cubic Ta-W compound TaW(210) surface in Fd-3m, cubic | DFT (r2SCAN) | electron work function: 4.2 eV
trigonal vanadium hemicarbide(0001) surface in P-3m1, trigonal | DFT-PBEsol | electron work function: 4.8 eV
NiGeSb in P21/c, (100) surface, another cut, no spin | r²SCAN+rVV10 | electron work function: 4.7 eV
orthorhombic yttrium selenide (Y₂Se) in Cmcm, orthorhombic, (001)-oriented surface | r²SCAN+rVV10 | electron work function: 3.4 eV
hexagonal Tc-Co compound Tc₃Co(10-10) surface in P6₃/mmc, hexagonal | DFT (r2SCAN) | electron work function: 4.7 eV
cubic ordered V₃Ge₀.₅Si₀.₅(111) surface in Pm-3, cubic | DFT (r2SCAN) | electron work function: 4.0 eV
B20 PtAl in P213, (210) surface | DFT (r2SCAN) | electron work function: 4.6 eV
tetragonal yttrium bismuth oxide (Y₂BiO) in P4/nmm, tetragonal, (111)-oriented surface | r²SCAN+rVV10 | electron work function: 3.3 eV